formula & symmetry & system & lab value & method & remark & result \\
\hline
SnPtS$_{4}$ & C2/m, No. 12 & freestanding sheet, layer count 2 & - & PBE+D3(BJ) & - & CBM depth below vacuum 5.0 eV \\
Sn$_{2}$GeSiO$_{8}$ & P2/m, No. 10 & neutral antisite Sn on the Si sublattice, 48-atom supercell, elemental reference states & - & revTPSS & doubtful: it includes the strain energy of another functional's geometry & formation energy E$_{f}$ 2.6 eV \\
hexagonal CdTe & - & - & CdTe (F-43m): electronic permittivity = 7.2 (optical dielectric constant), refractive index = 2.74 (at 1550 nm) & GGA-PBEsol & doubtful & average electronic part of the relative permittivity 9.001; orientationally averaged refractive index in the long-wavelength limit 3.000 \\
Cr2GaC MAX phase & P63/mmc & (11-20) surface, 7.1 Å film & - & GGA-PBEsol & doubtful & electronic density of states near the Fermi level (within about 0.2 eV) 1.153 states/eV per atom \\